Computed values

[rev-vdW-DF2] GeS₂ [Fdd2], lithium on the germanium site (site 1 of 2), 1 out of 12 (remark: doubtful: it includes the strain energy of another functional's geometry): ΔE_sub = 1.74 eV
[r²SCAN] CaY₂Ru, (110) slab, film thickness ~10 Å, plane indexed on the ordered lattice, Sr replacing the outermost Ca atoms: WF = 2.91 eV
[rSCAN] InAsS4 [I-4], Ru substituting for As, 1 in 5: calculated width of the largest electronic gap close to E_F = 0.667 eV, calculated occupied-unoccupied gap = 0.667 eV
[SevenNet-0 (machine-learned potential)] La₂IrAg(11-20) [R-3m], film thickness 12.6 Å: γ_surf = 0.71 J/m2
[LDA] Cu2SiTe4 [P-42m]: near-Fermi-level density of states (DOS, window half-width ≈ 0.4 eV) = 0.653 states/eV per atom
[LDA] CoPtSe₄ [P2/m]: ΔH_f = -0.30 eV atom⁻¹
[PBEsol] La₃Cu₃Al [P2₁/m], neutral copper monovacancy (9-fold site), 28-atom supercell: near-Fermi-level density of states (DOS, window half-width ≈ 0.4 eV) = 0.955 states/eV per atom
[r²SCAN] La₃YO₆ [R-3], calcium on the lanthanum site, 1 out of 12: net spin magnetic moment per cell = 1 Bohr magnetons, maximum spin magnetic moment on a single atom = 0.107 Bohr magnetons
[r²SCAN] W₂TiMoTe₈ [Pmm2]: near-Fermi-level density of states (DOS, window half-width ≈ 0.4 eV) = 0.413 states/eV per atom
[r²SCAN] Sc₂Ni₉Ga [P4/mmm], copper on the nickel site (site 3 of 4), 1 out of 36: a = 3.655 Å, cell length c = 10.75 Å, ⟨d⟩ from the doped site to its 12 NNs = 2.610 Å, relative change in volume per atom = 0.205 %
[r2SCAN+rVV10] Hf₂Nb₂S₅Te₃ [Pm], bismuth on the tellurium site (site 3 of 3), 1 out of 6: ΔE_sub = 1.35 eV
[PET-OMAD-S (machine-learned potential)] ZrIr₇ [Fm-3m], neutral iridium monovacancy (next to 10 Ir and 2 Zr), Ir-rich case, periodic cell with 32 atoms: formation enthalpy = 2.08 eV
[PBEsol] In₄Al₂P₃As₃ [P3m1]: calculated width of the largest electronic gap close to E_F = 0.591 eV, calculated occupied-unoccupied gap = 0.591 eV
[r2SCAN+D3(BJ)-ATM+SOC] TaNbRu [Fmm2] (remark: doubtful: the average over energy may be far from the value at the Fermi level itself, and can even change the other way): near-Fermi-level density of states (DOS, window half-width ≈ 0.4 eV) = 0.812 states/eV per atom
[r²SCAN] IrSn [P-3m1], platinum on the iridium site, 1 out of 18: a = 3.996 Å, cell length c = 5.627 Å, ⟨d⟩ from the doped site to its 8 NNs = 2.756 Å, relative change in volume per atom = 0.218 %
[r2SCAN+rVV10] VNi₃(100) [Pmmn], film thickness 4.0 Å: near-Fermi-level density of states (DOS, window half-width ≈ 0.2 eV) = 1.149 states/eV per atom
[LDA] CsNaHgF₆(11-20) [P312], film thickness 11.8 Å (remark: doubtful: it includes the strain energy of another functional's geometry): γ_surf = 0.33 J/m2
[PBEsol] K₂HSBr [P2₁/m], barium on the potassium site (7-fold site), 1 out of 12 (remark: doubtful: the moment doesn't fit the electron count, so bands are partly filled on this k-mesh): net spin magnetic moment per cell = 0.889 Bohr magnetons, maximum spin magnetic moment on a single atom = 0.074 Bohr magnetons
[LDA] PuPt(001) [Cmcm], film thickness 12.7 Å: net magnetization = 2.67 μB per atom
[PBEsol] LaIrSb(10-10) [P-62m], film thickness 12.9 Å: calculated electronic band gap = 0.00 eV
[r²SCAN] orthorhombic perovskite CaTiO₃, silver on the titanium site, 1 out of 8 (remark: doubtful): net spin magnetic moment per cell = 0.111 Bohr magnetons, maximum spin magnetic moment on a single atom = 0.041 Bohr magnetons
[PBEsol] LiS [Fmmm]: volume = 20.4 A^3/atom
[AM05] CsNiF₃ [R3m], manganese on the nickel site (site 1 of 2), 1 out of 6: net spin magnetic moment per cell = 7 Bohr magnetons, maximum spin magnetic moment on a single atom = 4.544 Bohr magnetons
[PBEsol] Y₂PdAu₃Al₄ [P-4m2], platinum on the palladium site, 1 out of 4: ΔE_sub = -0.36 eV